PBEsol predicts that ordered Cd0.5Zn0.5O in P3m1 has an a-axis length of 3.373 angstrom, a unit cell dimension c of 5.630 angstrom, a volumetric mass density of 6.279 g/cm^3, a ⟨dNN⟩ of 2.015 angstrom, a d_min(Zn–first shell) of 1.938 angstrom and a distance from Zn to its farthest first-shell neighbor of 2.030 angstrom. PBE predicts that kesterite-type CZTSe (at 0.5 GPa) has an a-axis length of 5.752 angstrom, a unit cell dimension c of 11.49 angstrom, a volumetric mass density of 5.477 g/cm^3, a ⟨dNN⟩ of 2.462 angstrom, a d_min(Zn–first shell) of 2.486 angstrom and a distance from Zn to its farthest first-shell neighbor of 2.486 angstrom. Experiment gives Cu2ZnSnSe4 (I-4) at ambient pressure a = 5.702, c = 11.352 Å (powder). Experiment gives Cu2ZnSnSe4 (tetragonal, I-4) a density of 5.657 g/cm³ (single crystal, grown by chemical transport, X-ray density).